Computed values

r2SCAN+U predicts that Ba₂NiRhO₆ (Fm3̄m) has a shear modulus of 74.0 GPa, a modulus of elasticity in tension of 189 GPa, a Poisson's ratio of 0.27, a density of 6.84 g/cm3, a bulk modulus of 139 GPa and a universal anisotropy index (5G_V/G_R + K_V/K_R − 6) of 0.18.